* Hg7Se2Te5 (space group Cm, monoclinic): MACE-MPA-0+D3(BJ) (machine-learned potential) θD^el 129.7 K
* CdBe4S3Se2(11-20) surface (space group R3m, rhombohedral), thickness t = 3.6 Å: HSE06 calculated minimum direct band gap 4.298 eV
* CoNiAl2(001) surface (space group P2_1, monoclinic), thickness t = 4.6 Å: PBE work function 4.47 eV
* VMoAs2(10-10) surface (space group P-3m1, trigonal), thickness t = 5.7 Å: PBE surface energy σ 1.12 J/m²
* Li4CaMgSi2(11-20) surface (space group R3m, rhombohedral), thickness t = 9.0 Å: PBE (remark: doubtful: it includes the strain energy of another functional's geometry) surface energy σ 0.72 J/m²
* zinc telluride (ZnTe), neutral Te-on-Zn antisite defect, 32-atom simulation cell, Te-rich chemical potentials: PBEsol defect formation enthalpy ΔHf 1.82 eV
* CdHgTe2 (space group R3m, rhombohedral): PBE ΔEf -0.31 eV/atom
* hexagonal yttrium oxide(0001) surface (space group P-3m1, trigonal), thickness t = 17.7 Å: PBE calculated minimum direct band gap 4.201 eV [observed: bulk Y2O3 (Ia-3): band gap = 5.6 eV (approximate)]